DFT results

Compound, Symmetry, System, Method, Remark, Result, measured
GaMnNi2, #225, "+1.5% strain along [111], no Poisson relaxation", DFT (PBEsol), -, "density of states within about 0.2 eV of the Fermi level 0.678 states/eV per atom; mean Fermi velocity 4.252 10⁵ m/s; spin polarisation near the Fermi level -32.52 %; largest spin moment on one atom 3.327 μB; energy relative to the unstrained cell 2.628 meV/atom; uniaxial stress, positive in tension 4.818 GPa", "unstrained GaMnNi2 (Fm-3m): ordered moment 3.05 μB (for Mn, 220 K, powder neutron diffraction)"
CaHfO6RuSr, #216, -, DFT (PBE), -, density of states within about 0.2 eV of the Fermi level 0.262 states/eV per atom; spin polarisation near the Fermi level -93.63 %, -
CaCeO6Ru2, #155, at a pressure of 2 GPa, DFT (PBEsol), -, density of states within about 0.2 eV of the Fermi level 0.602 states/eV per atom; spin polarisation near the Fermi level -50.66 %; largest spin moment on one atom 0.739 μB, -
PdNiGe2, Pmn21, -2.4% biaxial strain in the (010) plane, LAK, -, "density of states within about 0.2 eV of the Fermi level 0.273 states/eV per atom; energy relative to the unstrained cell 7.875 meV/atom; mean in-plane stress, positive in tension -3.388 GPa", -
N3NbTiZr, #156, -, DFT (PBEsol), -, density of states within about 0.2 eV of the Fermi level 0.394 states/eV per atom, -
rock-salt CdO, -, -, DFT (LDA), doubtful, density of states within about 0.2 eV of the Fermi level 0.045 states/eV per atom, -
Ti2TaVSi4, Pmm2, "+1.5% biaxial strain in the (001) plane, other dimensions held", vdW-DF-cx, -, density of states within about 0.2 eV of the Fermi level 0.524 states/eV per atom, -
AlAsIn3P3, #38, at a pressure of 2 GPa, DFT (r2SCAN), -, density of states within about 0.2 eV of the Fermi level 0.468 states/eV per atom, -
Fe7Mn, #10, "biaxial ε∥ = +1%, (001) plane", DFT (PBE), -, "density of states within about 0.2 eV of the Fermi level 0.923 states/eV per atom; spin polarisation near the Fermi level 44.11 %; largest spin moment on one atom 2.353 μB; energy relative to the unstrained cell 2.217 meV/atom; mean in-plane stress, positive in tension 3.322 GPa", -
CoNiGe4, R-3m, +0.5% uniaxial strain along [0001], DFT (LDA), -, "density of states within about 0.2 eV of the Fermi level 0.317 states/eV per atom; energy relative to the unstrained cell 0.161 meV/atom; uniaxial stress, positive in tension 0.635 GPa", -
CHf2Pb MAX phase, -, -, DFT (PBEsol), -, density of states within about 0.2 eV of the Fermi level 0.381 states/eV per atom, -
Cd2SeSn2Te3, #25, -, RPBE, -, density of states within about 0.2 eV of the Fermi level 0.202 states/eV per atom, -
GeSiTiZr, #47, +2% [001] uniaxial strain, DFT (PBE), -, "density of states within about 0.2 eV of the Fermi level 0.527 states/eV per atom; mean Fermi velocity 3.489 10⁵ m/s; energy relative to the unstrained cell 1.460 meV/atom; uniaxial stress, positive in tension 1.325 GPa", -
AuHg3, Pm-3m, -, DFT (PBE), -, density of states within about 0.2 eV of the Fermi level 0.419 states/eV per atom, -
AlB2-type B2Sc, #191, at a pressure of 6 GPa, DFT (PBEsol), -, density of states within about 0.2 eV of the Fermi level 0.301 states/eV per atom; mean Fermi velocity 6.137 10⁵ m/s, -
CHfSiTa, #160, -, SCAN, -, density of states within about 0.2 eV of the Fermi level 0.603 states/eV per atom; mean Fermi velocity 4.240 10⁵ m/s, -